Calculated properties

Calculations on BeLa2N2 [No. 139] with linear response in PBEsol yield a λ of 0.84.